Simulation summary

Within r2SCAN meta-GGA, an O atom (bonded to 1 Ga and 3 Zn; 3.20 Å from the defect) at an O vacancy holding one H (charge -1; as H on metal; the missing O was bonded to 1 In and 2 Zn; nearest metals In at 1.7 Å, Zn at 1.8 Å, Zn at 1.9 Å, Zn at 2.5 Å and Zn at 3.2 Å) in low-density amorphous structure of InGaZnO₄ at 5.24 grams per cubic centimetre (remark: not checked against measurements; a learned potential made the glass; metals trap two of the electrons, and in HSE06 such forms are almost never as stable as charge +1; without the cell's charged background, about 0.2 eV higher per unit of positive charge; with the core hole its sign may differ) is found to have an initial-state chemical shift of the O 1s binding energy from its mean in the defect-free film of 0.07 eV and an O 1s binding energy shift in the initial-state approximation, relative to the same atom without the defect of -0.17 eV.
An O atom (bonded to 4 In; 2.67 Å from the defect) at an O vacancy holding one H (charge +1; as H on metal; the missing O was bonded to 4 In; nearest metals In at 2.2 Å, In at 2.2 Å, In at 2.3 Å, In at 2.3 Å and In at 3.4 Å) in non-crystalline In–Ga–Zn oxide with [In]:[Ga]:[Zn] = 10:1:1 was studied in r2SCAN meta-GGA (remark: not checked against measurements; a learned potential made the glass; without the cell's charged background, about 0.2 eV higher per unit of positive charge; with the core hole its sign may differ), where its initial-state chemical shift of the O 1s binding energy from its mean in the defect-free film equals 0.01 eV and its O 1s binding energy shift in the initial-state approximation, relative to the same atom without the defect equals 0.34 eV.
Within r2SCAN meta-GGA, an O atom (bonded to 1 Ga and 3 Zn; 3.27 Å from the defect) at an O vacancy (charge 0; the missing O was bonded to 4 Zn; nearest metals Zn at 1.7 Å, Zn at 1.8 Å, Zn at 2.0 Å, Zn at 2.1 Å and Zn at 2.8 Å) in amorphous In-Ga-Zn oxide (In:Ga:Zn = 1:1:4) (remark: not checked against measurements; a learned potential made the glass; with the core hole its sign may differ) is found to have an initial-state chemical shift of the O 1s binding energy from its mean in the defect-free film of 0.00 eV and an O 1s binding energy shift in the initial-state approximation, relative to the same atom without the defect of 0.12 eV.
Within r2SCAN meta-GGA, an O atom (bonded to 2 In and 2 Zn; 2.86 Å from the defect) at an O vacancy holding two H (charge 0; as two H on metals; the missing O was bonded to 1 In and 3 Zn; nearest metals Zn at 1.8 Å, In at 2.1 Å, Zn at 2.1 Å, Zn at 2.6 Å and Zn at 3.5 Å) in non-crystalline In–Ga–Zn oxide with [In]:[Ga]:[Zn] = 1:1:2 (remark: not checked against measurements; a learned potential made the glass; with the core hole its sign may differ) is found to have an initial-state chemical shift of the O 1s binding energy from its mean in the defect-free film of 0.43 eV and an O 1s binding energy shift in the initial-state approximation, relative to the same atom without the defect of -0.08 eV.
An O atom (bonded to 1 In, 2 Ga and 1 Zn; 2.41 Å from the defect) at an O vacancy holding two H (charge 0; as two H on metals; the missing O was bonded to 2 In and 1 Ga; nearest metals In at 1.8 Å, Ga at 1.8 Å, In at 2.3 Å, Ga at 3.1 Å and Ga at 3.2 Å) in non-crystalline In–Ga–Zn oxide with [In]:[Ga]:[Zn] = 1:3:2 was studied in r2SCAN meta-GGA (remark: not checked against measurements; a learned potential made the glass; with the core hole its sign may differ), where its initial-state chemical shift of the O 1s binding energy from its mean in the defect-free film equals 0.47 eV and its O 1s binding energy shift in the initial-state approximation, relative to the same atom without the defect equals 0.29 eV.
An O atom (bonded to 1 In and 3 Ga; to 1 In and 2 Ga without the defect; 2.84 Å from the defect) at interstitial H (charge -1; as H on metal; nearest metals Ga at 1.6 Å, Ga at 1.7 Å, Ga at 2.9 Å, Ga at 3.1 Å and Ga at 3.2 Å) in amorphous In-Ga-Zn oxide (In:Ga:Zn = 1:4:1) was studied in r2SCAN meta-GGA (remark: not checked against measurements; a learned potential made the glass; usually not the lowest form at this charge; without the cell's charged background, about 0.2 eV higher per unit of positive charge; with the core hole its sign may differ), where its initial-state chemical shift of the O 1s binding energy from its mean in the defect-free film equals 0.14 eV and its O 1s binding energy shift in the initial-state approximation, relative to the same atom without the defect equals 0.23 eV.
Within r2SCAN meta-GGA, an O atom (bonded to 2 In and 2 Zn; 3.66 Å from the defect) at interstitial H (charge +1; as a hydroxyl; nearest metals In at 2.5 Å, In at 2.5 Å, In at 3.0 Å, In at 3.0 Å and In at 3.0 Å) in non-crystalline In–Ga–Zn oxide with [In]:[Ga]:[Zn] = 5:1:3 (remark: not checked against measurements; a learned potential made the glass; without the cell's charged background, about 0.2 eV higher per unit of positive charge; with the core hole its sign may differ) is found to have an initial-state chemical shift of the O 1s binding energy from its mean in the defect-free film of 0.00 eV and an O 1s binding energy shift in the initial-state approximation, relative to the same atom without the defect of -0.07 eV.
An O atom (neighbours Zn at 1.96 Å (which has 4 O), In at 2.16 Å (5 O), In at 2.31 Å (5 O), In at 2.38 Å (6 O); 2.37 Å from the defect) at an O vacancy (charge +2; the missing O was bonded to 4 In; nearest metals In at 2.0 Å, In at 2.1 Å, In at 2.3 Å, In at 2.6 Å and In at 3.4 Å) in amorphous In-Zn oxide (In:Zn = 2:1) was studied in r2SCAN meta-GGA (remark: not checked against measurements; a learned potential made the glass; without the cell's charged background, about 0.2 eV higher per unit of positive charge; with the core hole its sign may differ), where its initial-state chemical shift of the O 1s binding energy from its mean in the defect-free film equals 0.19 eV and its O 1s binding energy shift in the initial-state approximation, relative to the same atom without the defect equals 0.66 eV.